Relaxed structures from a DFT study of Cl on C's site at the C core of the Frank partial of vacancy type in SiC (P63mc)

They can include metastable forms and reference structures, such as a clean host or a free molecule. Learned potentials proposed many of the starting structures, and made any amorphous part.

The defect in the dipole's cell (C359ClSi360, charge +1), relaxed in r2SCAN:
720
Lattice="15.9459 -19.0004 0.0069 16.0182 19.0004 0.1043 0 0 12.3107" pbc="T T T"
C 15.935 -9.071 0.033
C 14.197 -6.488 0.049
Si 21.261 -10.866 0.053
C 21.252 -8.986 0.057
Si 19.471 -8.425 0.053
Si 24.801 -8.029 0.066
C 19.481 -6.54 0.074
Si 15.982 -5.927 0.069
Si 21.236 -5.858 0.077
C 16.031 -4.057 0.105
C 21.253 -3.994 0.096
C 10.712 -3.716 0.061
Si 17.795 -3.435 0.111
Si 12.552 -3.34 0.101
C 8.99 2.873 0.131
Si 10.777 3.765 0.149
Si 21.249 3.988 0.147
C 10.701 5.619 0.122
Si 7.126 5.776 0.067
C 21.276 5.848 0.106
C 16.013 5.929 0.124
Si 12.475 6.386 0.12
Si 17.774 6.568 0.115
C 7.126 7.669 0.072
C 12.475 8.261 0.098
C 17.769 8.459 0.09
Si 10.671 8.702 0.087
Si 15.995 9.076 0.09
C 10.667 10.576 0.066
C 17.873 -1.562 0.151
C 12.691 -1.513 0.186
Si 10.982 -0.879 0.234
Si 16.133 -0.935 0.161
Si 21.358 -0.912 0.152
C 16.124 0.93 0.194
Si 14.39 1.549 0.207
Si 19.54 1.551 0.223
C 14.297 3.41 0.163
C 19.493 3.421 0.157
Si 16.038 4.056 0.154
C 11.029 0.916 0.29
C 21.276 0.917 0.304
Si 9.212 1.006 0.404
Si 6.314 -0.312 1.09
C 4.454 -0.45 1.318
C 25.258 0.462 1.345
C 8.003 -3.351 1.393
C 2.605 -2.936 1.438
Si 4.425 -2.388 1.41
Si 0.787 0.323 1.421
C 16.78 -16.751 1.468
C 18.618 -14.195 1.528
C 13.231 -14.037 1.5
Si 15.027 -13.486 1.515
C 15.041 -11.568 1.545
C 9.731 -11.102 1.517
Si 13.284 -10.822 1.537
C 7.946 -8.396 1.498
Si 11.515 -8.151 1.537
C 6.166 -5.693 1.47
Si 7.975 -5.254 1.456
Si 24.227 -1.1 1.54
C 30.893 -0.306 1.533
Si 27.184 0.532 1.477
Cl 6.378 2.155 1.492
Si 2.648 2.883 1.478
Si 20.393 -13.49 1.561
C 20.398 -11.572 1.58
Si 18.601 -10.982 1.568
C 18.597 -9.086 1.585
C 13.266 -8.93 1.554
C 23.926 -8.735 1.605
Si 16.827 -8.451 1.579
Si 22.118 -8.293 1.601
C 16.844 -6.563 1.605
C 22.118 -6.429 1.613
C 11.522 -6.269 1.554
Si 18.609 -5.931 1.616
Si 13.341 -5.834 1.59
Si 23.866 -5.703 1.603
C 18.646 -4.059 1.644
C 13.399 -3.984 1.636
C 23.844 -3.885 1.599
Si 15.183 -3.417 1.649
Si 20.396 -3.4 1.644
Si 9.821 -3.027 1.602
Si 25.497 -2.971 1.593
C 29.109 -2.932 1.565
C 27.364 2.521 1.561
Si 29.184 3.027 1.574
Si 23.877 3.799 1.576
C 8.072 5.323 1.636
C 23.932 5.644 1.587
Si 25.753 6.001 1.6
Si 20.416 6.504 1.643
C 9.812 8.017 1.634
Si 7.987 8.395 1.614
C 15.127 8.423 1.635
C 20.418 8.385 1.62
Si 23.994 8.715 1.606
Si 13.337 8.949 1.633
Si 18.656 9.07 1.625
C 13.322 10.846 1.609
C 18.64 10.967 1.605
Si 11.515 11.309 1.605
Si 22.203 11.398 1.599
Si 16.855 11.624 1.603
C 11.497 13.22 1.591
C 16.833 13.542 1.581
Si 13.218 14.091 1.581
Si 18.626 14.145 1.572
Si 14.969 16.753 1.551
C 15.277 -1.553 1.698
C 20.49 -1.541 1.685
Si 13.551 -0.918 1.723
Si 18.731 -0.936 1.694
Si 16.959 1.562 1.732
C 11.69 3.322 1.709
C 16.897 3.438 1.697
C 22.092 3.358 1.69
Si 8.365 3.546 1.684
Si 13.426 3.994 1.699
Si 18.644 4.054 1.691
C 13.378 5.845 1.666
C 18.642 5.929 1.658
Si 9.829 6.16 1.657
Si 15.134 6.538 1.66
C 9.949 -1.19 1.801
C 13.564 0.926 1.755
C 18.695 0.928 1.752
Si 11.825 1.502 1.806
Si 22.167 1.514 1.882
C 8.749 -0.093 2.032
C 7.294 -0.618 2.585
Si 24.478 1.276 2.831
Si 7.188 -2.566 2.902
C 1.717 -0.332 2.946
Si 3.556 0.287 2.906
C 14.038 -16.691 3.003
Si 15.866 -16.095 3.016
C 15.91 -14.169 3.048
Si 12.38 -13.297 3.044
Si 8.849 -7.861 3.038
C 8.836 -5.963 3.015
Si 5.311 -4.974 3.004
C 5.343 -3.031 2.96
C 28.059 -0.269 3.038
C 3.558 2.232 3.005
Si 17.702 -13.542 3.073
C 17.716 -11.626 3.1
C 12.383 -11.384 3.071
Si 15.939 -10.963 3.09
Si 21.257 -10.864 3.136
Si 10.637 -10.573 3.059
C 15.934 -9.069 3.111
C 21.25 -8.982 3.135
C 10.602 -8.682 3.069
Si 14.177 -8.365 3.101
Si 19.469 -8.422 3.131
Si 24.801 -8.028 3.146
C 14.196 -6.487 3.127
C 24.801 -6.161 3.141
Si 15.981 -5.926 3.146
Si 10.664 -5.58 3.092
Si 26.523 -5.261 3.137
C 10.71 -3.714 3.14
Si 22.991 -3.311 3.138
C 26.493 -3.333 3.129
Si 28.157 -2.33 3.1
C 23.155 -1.417 3.111
Si 29.957 0.357 3.07
C 24.697 3.093 3.093
Si 26.542 3.325 3.11
C 5.378 4.972 3.101
C 26.6 5.246 3.135
Si 23.075 6.325 3.138
C 23.077 8.199 3.144
C 10.667 10.577 3.149
C 21.303 10.837 3.141
C 15.974 10.978 3.148
Si 14.176 11.555 3.145
Si 19.537 11.574 3.14
C 14.146 13.494 3.124
C 19.525 13.493 3.116
Si 15.926 14.183 3.116
C 15.899 16.113 3.093
Si 17.72 16.739 3.082
C 19.48 -6.538 3.152
Si 21.235 -5.857 3.155
C 16.031 -4.056 3.182
C 21.253 -3.994 3.174
Si 17.795 -3.434 3.189
Si 12.551 -3.34 3.179
C 17.873 -1.562 3.229
Si 16.133 -0.935 3.239
Si 21.358 -0.912 3.23
C 9.025 2.879 3.231
C 14.298 3.41 3.243
C 19.493 3.421 3.235
Si 21.249 3.988 3.225
Si 16.038 4.056 3.233
C 10.707 5.622 3.204
Si 7.121 5.8 3.17
C 21.276 5.848 3.184
C 16.013 5.929 3.203
Si 12.477 6.389 3.205
Si 17.774 6.569 3.194
C 7.127 7.686 3.155
C 12.476 8.263 3.179
C 17.769 8.46 3.169
Si 10.672 8.704 3.175
Si 21.321 8.948 3.155
Si 15.995 9.077 3.17
C 12.691 -1.513 3.263
Si 10.982 -0.879 3.312
C 16.124 0.93 3.271
Si 14.39 1.549 3.285
Si 19.54 1.551 3.301
Si 10.786 3.771 3.251
C 11.031 0.914 3.366
C 21.276 0.917 3.382
Si 9.211 1.01 3.474
Si 5.139 3.145 3.487
Si 6.34 0.226 4.275
C 4.488 -0.361 4.409
C 25.258 0.462 4.423
C 6.166 -5.687 4.55
Si 7.973 -5.244 4.537
C 8.003 -3.339 4.481
C 2.627 -2.907 4.515
Si 4.454 -2.32 4.486
Si 0.783 0.323 4.498
C 16.77 -16.75 4.55
C 18.6 -14.179 4.609
C 13.231 -14.037 4.578
Si 15.027 -13.485 4.593
C 15.041 -11.567 4.623
C 9.731 -11.101 4.595
Si 13.284 -10.822 4.614
C 13.266 -8.93 4.632
C 7.946 -8.394 4.576
Si 11.515 -8.15 4.615
C 11.522 -6.268 4.631
C 29.109 -2.932 4.643
Si 24.227 -1.1 4.617
C 30.891 -0.306 4.61
Si 27.184 0.532 4.555
C 6.37 2.281 4.572
C 27.363 2.521 4.639
Si 2.65 2.895 4.574
Si 18.638 14.165 4.65
Si 14.969 16.754 4.629
Si 20.383 -13.476 4.662
C 20.393 -11.553 4.673
Si 18.599 -10.977 4.65
C 18.594 -9.082 4.663
C 23.927 -8.732 4.685
Si 16.826 -8.448 4.657
Si 22.118 -8.292 4.68
C 16.843 -6.561 4.683
C 22.118 -6.428 4.691
Si 18.609 -5.93 4.694
Si 13.341 -5.833 4.668
Si 23.866 -5.703 4.681
C 18.646 -4.059 4.721
C 13.399 -3.983 4.714
C 23.844 -3.885 4.677
Si 15.183 -3.417 4.727
Si 20.396 -3.4 4.721
Si 9.821 -3.022 4.683
Si 25.497 -2.971 4.671
Si 29.183 3.027 4.651
Si 8.04 3.329 4.729
Si 23.877 3.799 4.654
C 8.028 5.235 4.705
C 23.933 5.644 4.665
C 13.379 5.843 4.747
C 18.642 5.929 4.737
Si 25.753 6.001 4.678
Si 9.786 6.115 4.735
Si 15.134 6.538 4.74
Si 20.416 6.504 4.721
C 9.8 7.994 4.711
Si 7.986 8.397 4.696
C 15.126 8.423 4.714
C 20.418 8.386 4.698
Si 23.994 8.717 4.684
Si 13.336 8.948 4.714
Si 18.656 9.072 4.703
C 13.321 10.845 4.688
C 18.641 10.97 4.683
Si 11.515 11.309 4.685
Si 22.203 11.403 4.677
Si 16.859 11.63 4.681
C 11.497 13.22 4.669
C 16.841 13.553 4.659
Si 13.218 14.091 4.659
C 15.277 -1.553 4.775
C 20.49 -1.541 4.762
Si 13.551 -0.918 4.801
Si 18.731 -0.936 4.772
C 13.564 0.925 4.832
C 18.695 0.928 4.829
Si 16.959 1.562 4.81
C 11.693 3.321 4.796
C 16.897 3.438 4.775
C 22.093 3.358 4.767
Si 13.425 3.993 4.781
Si 18.644 4.054 4.769
C 9.952 -1.188 4.881
Si 11.826 1.501 4.882
Si 22.167 1.514 4.96
C 8.767 -0.079 5.112
C 7.28 -0.561 5.656
Si 24.478 1.276 5.909
C 5.346 -3.01 6.035
Si 7.179 -2.519 5.965
C 1.714 -0.328 6.024
Si 3.553 0.303 5.992
C 14.034 -16.691 6.082
Si 15.86 -16.095 6.093
C 15.906 -14.169 6.129
Si 17.697 -13.542 6.149
Si 12.379 -13.297 6.122
C 12.383 -11.384 6.148
Si 10.637 -10.572 6.137
C 10.601 -8.681 6.147
Si 8.849 -7.859 6.115
C 8.836 -5.96 6.092
Si 5.313 -4.958 6.079
C 28.058 -0.269 6.116
Si 29.956 0.356 6.147
C 3.567 2.226 6.095
Si 5.367 2.937 6.102
C 17.712 -11.625 6.181
Si 15.937 -10.963 6.169
Si 21.262 -10.863 6.213
C 15.934 -9.069 6.189
C 21.253 -8.98 6.216
Si 14.177 -8.364 6.179
Si 19.471 -8.423 6.209
Si 24.801 -8.029 6.224
C 14.197 -6.487 6.204
C 19.481 -6.538 6.23
C 24.801 -6.162 6.219
Si 15.982 -5.926 6.224
Si 21.236 -5.858 6.233
Si 10.664 -5.578 6.169
Si 26.522 -5.261 6.215
C 10.711 -3.712 6.219
Si 22.991 -3.311 6.216
C 26.493 -3.333 6.207
Si 28.157 -2.331 6.177
C 23.154 -1.417 6.189
C 24.697 3.093 6.171
Si 26.541 3.325 6.188
C 5.383 4.907 6.179
C 26.6 5.246 6.212
Si 7.114 5.768 6.239
Si 23.074 6.325 6.215
C 7.127 7.671 6.228
C 23.076 8.199 6.221
C 17.769 8.46 6.246
Si 10.665 8.691 6.248
Si 21.322 8.949 6.232
Si 15.995 9.078 6.248
C 10.665 10.57 6.225
C 21.304 10.84 6.218
C 15.975 10.981 6.225
Si 14.177 11.555 6.222
Si 19.539 11.58 6.217
C 14.148 13.495 6.201
C 19.529 13.501 6.193
Si 15.929 14.186 6.194
C 15.902 16.115 6.17
Si 17.724 16.747 6.155
C 16.031 -4.056 6.26
C 21.253 -3.994 6.252
Si 17.795 -3.434 6.267
Si 12.551 -3.339 6.257
C 17.873 -1.562 6.306
C 12.692 -1.512 6.342
Si 16.133 -0.935 6.317
Si 21.358 -0.912 6.307
C 16.124 0.93 6.349
C 8.989 2.867 6.28
C 14.298 3.409 6.323
C 19.493 3.42 6.312
Si 10.737 3.75 6.317
Si 21.25 3.987 6.302
Si 16.038 4.056 6.311
C 10.692 5.608 6.277
C 21.276 5.848 6.261
C 16.014 5.929 6.282
Si 12.464 6.38 6.279
Si 17.774 6.569 6.272
C 12.471 8.257 6.255
Si 10.982 -0.875 6.39
C 11.039 0.916 6.446
Si 14.389 1.549 6.363
Si 19.539 1.551 6.378
C 21.275 0.917 6.46
Si 9.22 1.02 6.544
Si 6.342 0.229 7.352
C 8 -3.324 7.548
C 4.489 -0.365 7.489
C 25.257 0.462 7.5
C 16.772 -16.751 7.625
C 6.167 -5.683 7.625
Si 7.973 -5.236 7.609
C 2.627 -2.905 7.593
Si 4.455 -2.314 7.562
Si 0.783 0.324 7.574
Si 27.183 0.532 7.632
C 6.341 2.3 7.628
Si 2.647 2.877 7.626
C 18.613 -14.194 7.681
C 13.229 -14.037 7.656
Si 15.024 -13.485 7.67
Si 20.399 -13.494 7.714
C 15.039 -11.567 7.701
C 20.396 -11.57 7.742
C 9.73 -11.101 7.672
Si 18.602 -10.982 7.725
Si 13.283 -10.822 7.692
C 18.597 -9.086 7.741
C 13.266 -8.93 7.71
Si 16.827 -8.45 7.735
C 7.945 -8.395 7.652
Si 11.515 -8.151 7.692
C 11.523 -6.268 7.708
Si 13.341 -5.833 7.745
Si 25.497 -2.971 7.749
C 29.109 -2.932 7.72
Si 24.227 -1.1 7.695
C 30.89 -0.306 7.688
C 27.362 2.521 7.717
Si 29.181 3.027 7.729
Si 23.877 3.799 7.732
C 23.933 5.644 7.742
C 11.497 13.218 7.746
C 16.842 13.553 7.736
Si 13.218 14.091 7.736
Si 18.638 14.168 7.727
Si 14.969 16.754 7.706
C 23.927 -8.739 7.762
Si 22.12 -8.294 7.757
C 16.844 -6.563 7.76
C 22.119 -6.429 7.77
Si 18.609 -5.931 7.772
Si 23.866 -5.703 7.759
C 18.646 -4.06 7.799
C 13.4 -3.983 7.791
C 23.844 -3.885 7.755
Si 15.184 -3.417 7.805
Si 20.396 -3.4 7.799
Si 9.818 -3.017 7.758
C 20.49 -1.541 7.84
Si 18.731 -0.936 7.85
Si 8.033 3.314 7.792
C 22.093 3.358 7.845
Si 18.644 4.054 7.847
C 8.034 5.224 7.782
C 13.374 5.841 7.821
C 18.642 5.929 7.814
Si 25.753 6.001 7.756
Si 9.781 6.104 7.807
Si 15.13 6.537 7.815
Si 20.416 6.504 7.798
C 9.799 7.986 7.789
Si 7.985 8.387 7.767
C 15.125 8.422 7.79
C 20.417 8.386 7.775
Si 23.994 8.716 7.761
Si 13.333 8.945 7.789
Si 18.657 9.073 7.779
C 13.321 10.843 7.765
C 18.642 10.972 7.759
Si 11.514 11.305 7.76
Si 22.204 11.405 7.753
Si 16.86 11.631 7.758
C 15.277 -1.553 7.854
Si 13.551 -0.917 7.879
C 13.565 0.926 7.912
C 18.695 0.928 7.907
Si 16.959 1.561 7.887
C 11.679 3.32 7.865
C 16.898 3.437 7.852
Si 13.414 3.99 7.855
C 9.948 -1.183 7.957
Si 11.826 1.504 7.961
Si 22.167 1.514 8.037
C 8.759 -0.073 8.19
C 7.276 -0.565 8.738
Si 7.179 -2.529 9.039
Si 24.477 1.276 8.987
C 5.346 -3.016 9.111
C 1.714 -0.327 9.102
Si 3.555 0.299 9.056
C 14.034 -16.692 9.159
Si 15.859 -16.095 9.165
C 15.909 -14.17 9.204
Si 17.702 -13.547 9.218
Si 12.379 -13.298 9.2
C 12.383 -11.385 9.226
Si 15.938 -10.965 9.246
Si 10.637 -10.573 9.214
C 10.602 -8.683 9.224
Si 8.85 -7.863 9.189
C 8.839 -5.966 9.162
Si 10.665 -5.58 9.245
Si 5.314 -4.963 9.156
C 28.058 -0.269 9.194
Si 29.955 0.356 9.225
C 3.579 2.237 9.155
Si 5.39 2.922 9.153
C 24.697 3.093 9.249
C 5.381 4.884 9.242
C 15.901 16.116 9.247
Si 17.723 16.745 9.232
C 17.714 -11.631 9.255
Si 21.264 -10.871 9.283
C 15.935 -9.071 9.266
C 21.253 -8.987 9.291
Si 14.178 -8.365 9.256
Si 19.472 -8.426 9.286
Si 24.801 -8.032 9.3
C 14.197 -6.488 9.282
C 19.481 -6.54 9.307
C 24.801 -6.163 9.297
Si 15.982 -5.927 9.302
Si 21.236 -5.858 9.311
Si 26.522 -5.261 9.291
C 16.031 -4.057 9.338
C 21.253 -3.994 9.33
C 10.712 -3.713 9.293
Si 17.795 -3.435 9.344
Si 12.552 -3.339 9.333
Si 22.991 -3.311 9.293
C 26.493 -3.334 9.284
Si 28.157 -2.331 9.254
C 23.154 -1.417 9.267
Si 26.541 3.325 9.266
C 26.6 5.246 9.291
Si 7.118 5.76 9.301
C 21.276 5.848 9.339
Si 23.075 6.325 9.293
Si 17.774 6.568 9.348
C 7.128 7.663 9.305
C 23.076 8.199 9.299
C 12.47 8.256 9.332
C 17.769 8.46 9.322
Si 10.664 8.69 9.323
Si 21.321 8.948 9.308
Si 15.995 9.077 9.323
C 10.665 10.569 9.301
C 21.304 10.838 9.294
C 15.975 10.98 9.301
Si 14.177 11.555 9.298
Si 19.539 11.578 9.294
C 14.148 13.495 9.278
C 19.529 13.499 9.271
Si 15.928 14.186 9.271
C 17.873 -1.563 9.384
C 12.691 -1.513 9.418
Si 16.134 -0.935 9.394
Si 21.358 -0.912 9.385
C 16.124 0.93 9.427
Si 14.39 1.549 9.44
C 8.983 2.863 9.364
C 14.297 3.409 9.396
C 19.493 3.42 9.39
Si 10.736 3.749 9.388
Si 21.25 3.987 9.38
Si 16.037 4.056 9.386
C 10.691 5.607 9.355
C 16.013 5.928 9.357
Si 12.464 6.379 9.355
Si 10.981 -0.877 9.466
C 11.037 0.914 9.526
C 21.275 0.917 9.537
Si 19.54 1.551 9.456
Si 9.219 1.017 9.622
Si 6.345 0.189 10.414
C 8.01 -3.362 10.61
Si 4.449 -2.333 10.634
C 4.488 -0.372 10.563
Si 0.779 0.318 10.65
C 25.258 0.462 10.578
C 16.77 -16.755 10.699
C 13.231 -14.037 10.734
Si 15.027 -13.485 10.748
C 9.731 -11.102 10.75
C 7.947 -8.396 10.729
C 6.168 -5.695 10.7
Si 7.978 -5.259 10.68
C 2.623 -2.911 10.67
Si 27.184 0.532 10.711
C 6.347 2.287 10.701
Si 2.632 2.883 10.682
C 18.611 -14.196 10.757
Si 20.39 -13.495 10.77
C 15.04 -11.568 10.778
C 20.401 -11.578 10.816
Si 18.601 -10.986 10.801
Si 13.284 -10.822 10.77
C 18.598 -9.09 10.818
C 13.266 -8.931 10.787
C 23.926 -8.739 10.839
Si 16.828 -8.452 10.812
Si 22.119 -8.295 10.833
Si 11.515 -8.151 10.769
C 16.845 -6.564 10.838
C 22.119 -6.43 10.847
C 11.522 -6.269 10.785
Si 18.61 -5.931 10.849
Si 13.341 -5.834 10.823
Si 23.866 -5.704 10.836
C 23.843 -3.885 10.832
Si 9.823 -3.028 10.835
Si 25.497 -2.972 10.826
C 29.108 -2.932 10.798
Si 24.227 -1.1 10.773
C 30.889 -0.308 10.766
C 27.363 2.521 10.795
Si 29.183 3.027 10.807
Si 23.877 3.799 10.809
C 23.932 5.644 10.82
Si 25.753 6.001 10.833
Si 7.985 8.388 10.842
Si 23.994 8.715 10.839
C 13.321 10.844 10.841
C 18.641 10.968 10.836
Si 11.514 11.307 10.835
Si 22.203 11.398 10.83
Si 16.858 11.629 10.835
C 11.497 13.22 10.823
C 16.839 13.551 10.814
Si 13.217 14.091 10.813
Si 18.636 14.161 10.804
Si 14.968 16.753 10.783
C 18.646 -4.06 10.877
C 13.399 -3.984 10.869
Si 15.184 -3.417 10.882
Si 20.396 -3.4 10.877
C 15.277 -1.553 10.931
C 20.49 -1.541 10.918
Si 18.732 -0.936 10.928
Si 8.039 3.33 10.867
C 11.687 3.32 10.934
C 16.897 3.438 10.929
C 22.092 3.358 10.923
Si 13.422 3.992 10.928
Si 18.644 4.054 10.924
C 8.031 5.23 10.861
C 13.377 5.842 10.897
C 18.642 5.929 10.891
Si 9.788 6.113 10.883
Si 15.133 6.537 10.891
Si 20.416 6.504 10.875
C 9.8 7.991 10.868
C 15.126 8.422 10.867
C 20.418 8.385 10.852
Si 13.335 8.947 10.864
Si 18.656 9.071 10.856
C 9.951 -1.192 11.035
Si 13.551 -0.918 10.956
C 13.564 0.926 10.99
C 18.695 0.928 10.985
Si 11.826 1.502 11.038
Si 16.959 1.562 10.965
Si 22.167 1.514 11.115
C 8.757 -0.098 11.276
C 7.285 -0.668 11.758
Si 5.24 3.004 12.011
Si 7.181 -2.611 12.098
Si 3.55 0.273 12.132
Si 24.478 1.276 12.065
C 14.038 -16.692 12.236
Si 15.864 -16.095 12.248
C 8.838 -5.966 12.244
Si 5.308 -4.988 12.23
C 5.333 -3.047 12.182
C 1.712 -0.332 12.179
C 3.562 2.226 12.229
C 15.911 -14.171 12.282
Si 17.704 -13.548 12.301
Si 12.38 -13.298 12.277
C 17.716 -11.632 12.332
C 12.383 -11.385 12.304
Si 15.938 -10.965 12.323
Si 10.637 -10.573 12.292
C 10.602 -8.683 12.302
Si 14.178 -8.365 12.334
Si 8.85 -7.863 12.269
Si 10.665 -5.582 12.324
Si 28.157 -2.331 12.332
C 23.155 -1.417 12.344
C 28.059 -0.269 12.272
Si 29.957 0.356 12.303
C 24.697 3.093 12.327
Si 26.542 3.325 12.344
C 5.382 4.875 12.326
C 19.522 13.488 12.348
Si 15.926 14.182 12.349
C 15.898 16.113 12.325
Si 17.718 16.736 12.309
C 24.801 -6.162 12.374
Si 26.523 -5.261 12.369
Si 22.991 -3.311 12.371
C 26.493 -3.334 12.362
C 26.6 5.246 12.368
Si 23.075 6.325 12.371
C 23.077 8.199 12.377
Si 21.321 8.946 12.387
C 21.303 10.836 12.373
C 15.974 10.978 12.378
Si 14.176 11.554 12.375
Si 19.536 11.57 12.371
C 14.146 13.494 12.355
